Computed values

cubic Mg6GeO8 (space group Fm-3m), Li on the Mg site (Li_{Mg}), growth conditions most conducive to defect formation
functional: r2SCAN with HSE06 band edges
remark: further charges may be stable
formation energy with Fermi level at valence band top (charge 0): 1.57 eV
formation energy with Fermi level at valence band top (charge -1): 3.25 eV